First-principles data

| crystal | symmetry | system | method | result |
|---|---|---|---|---|
| ZnBi₂O₆ | Pmn2₁ | -2.4% uniaxial strain along [010] | DFT (PBE) | longest Bi bond length in the first coordination shell 2.207 Å; average lateral strain 0.644 % |
| Bi-IV | - | -0.8% biaxial strain in the (001) plane | DFT (PBEsol) | longest Bi bond length in the first coordination shell 3.671 Å; lattice strain perpendicular to the (001) planes 0.753 % |